We ran DFT-PBEsol on trigonal Nb2C (diniobium carbide) [No. 164] and found that its bulk modulus B0 is 234 GPa. We ran PET-OMAD-S (machine-learned potential) on rhombohedral Ba4Mg4Ag4AlGa3 [No. 160] and found that its elastic stiffness coefficient c44 is 7.33 GPa, its largest normal-mode wavenumber at the simulation cell's Brillouin-zone center is 296.9 cm⁻¹, its energy of mixing ΔE_mix (reference states: BaMgAgGa and BaMgAgAl, both in space group R3m) is 0.106 meV atom⁻¹, its Hill-averaged Poisson ratio is 0.312, its longitudinal sound velocity vl (polycrystalline) is 3.250 km s⁻¹ and its isotropic aggregate VS is 1.700 km s⁻¹. When trigonal Sr2Ag6In [No. 164] is calculated with PET-OMAD-S (machine-learned potential), the atomic volume is 22.3 Å³ per atom. We ran PET-MAD-S 1.6 (machine-learned potential) on the (100) surface of BaMgBiF [P4/nmm] (13.9 Å film) and found that its γ_surf is 0.65 J m⁻². We ran DFT-PBEsol on Hf at the Y position (site 2 of 2) in monoclinic Y3GeTe2 [No. 12] (substituted fraction x = 1/18) and found that its average DOS within approximately ±0.4 eV of the Fermi level is 0.341 states/eV per atom. When Zn at the Si position in monoclinic Hf2IrSi2 [No. 12] (substituted fraction x = 1/12) is calculated with DFT-r2SCAN, the average DOS within approximately ±0.4 eV of the Fermi level is 0.307 states/eV per atom. When the (110) surface of tetragonal MgCdSSe [No. 123] (13.6 Å thick film) is calculated with r2SCAN+SOC, the electron affinity χ is 4.66 eV. We ran DFT-r2SCAN on Pb substituting for Al (next to 9 Al and 3 Cr) in CrAl5 [C2/c] (1 in 30) (remark: doubtful) and found that its average DOS within approximately ±0.4 eV of the Fermi level is 0.430 states/eV per atom and its largest local magnetic moment (spin contribution) is 2.619 μ_B. When NaAgC2 [P4/mmm] is calculated with DFT-HSE06, the calculated energy band gap is 2.11 eV. We ran DFT-PBEsol on Ga at the Cd position (next to 4 S) in trigonal CdZn3S3Se [No. 156] (substituted fraction x = 1/8) (remark: doubtful: the moment doesn't fit the electron count, so bands are partly filled on this k-mesh) and found that its net spin magnetic moment per cell is 0.751 μ_B and its largest local magnetic moment (spin contribution) is 0.147 μ_B. When the (11-20) surface of rhombohedral BaSrPdAl [No. 160] (8.8 Å thick film) is calculated with HSE03, the work function φ is 2.74 eV. We ran r2SCAN+rVV10+SOC on Sn2Te3 [R-3m] and found that its average DOS within approximately ±0.2 eV of the Fermi level is 0.471 states/eV per atom. We ran DFT-PBEsol on the (010) surface of monoclinic MgY2F8 [No. 12] (10.5 Å thick film) and found that its calculated minimum direct energy gap is 6.301 eV. We ran MACE-MPA-0 (machine-learned potential) on the (110) surface of monoclinic Sc3Se2S2 [No. 12] (7.0 Å thick film) and found that its γ_surf is 0.70 J m⁻². We ran DFT-r2SCAN on Ag at the Pd position (12-fold site) in monoclinic Pd5Al2 [No. 15] (substituted fraction x = 1/20) and found that its substitution energy E_sub is 0.73 eV. We ran DFT-HSE06 on the (110) surface of tetragonal Ag5SF4 [No. 87] (11.0 Å thick film) and found that its work function φ is 7.58 eV. We ran HSE06+D3(BJ) on Er at the In position in trigonal InSiTe3 [No. 162] (substituted fraction x = 1/6) and found that its calculated widest DOS gap near the Fermi level EF is 0.847 eV, its calculated electronic gap between occupied and empty levels is 0.847 eV, its net spin magnetic moment per cell is 3 μ_B and its largest local magnetic moment (spin contribution) is 3.007 μ_B. We ran PET-OMAD-S (machine-learned potential) on the (10-11) surface of WRh3 [P63/mmc] (9.6 Å film) and found that its γ_surf is 2.93 J m⁻². We ran r2SCAN+rVV10 on Ni at the Pd position in orthorhombic Ca5Pd2Ge [No. 69] (substituted fraction x = 1/8) and found that its substitution energy E_sub is 1.45 eV. When Bi at the Pt position (next to 1 S, 2 Se and 3 Te) in monoclinic Pt2S2SeTe [No. 8] (substituted fraction x = 1/12) is calculated with DFT-r2SCAN, the average DOS within approximately ±0.4 eV of the Fermi level is 0.183 states/eV per atom. When Au at the Ni position in O1-nickel dioxide [No. 164] (substituted fraction x = 1/9) is calculated with vdW-DF-cx (remark: doubtful: it includes the strain energy of another functional's geometry), the substitution energy E_sub is 3.49 eV. When the (010) surface of MgCd2Hg2Te5 [Imm2] (9.2 Å film) is calculated with vdW-DF-C09, the IP is 5.29 eV. We ran r2SCAN+rVV10 on the neutral O interstitial in monoclinic KMnF4 (potassium tetrafluoromanganate(III)) [No. 14] (24-atom cell, chemical potentials of the pure elements) (remark: doubtful: it includes the strain energy of another functional's geometry) and found that its defect formation energy is 2.45 eV. When a neutral Mo vacancy (site 1 of 5) in monoclinic WMo8Pt3 [No. 10] (24-atom host supercell) is calculated with v2-sregTM, the average DOS within approximately ±0.4 eV of the Fermi level is 0.899 states/eV per atom.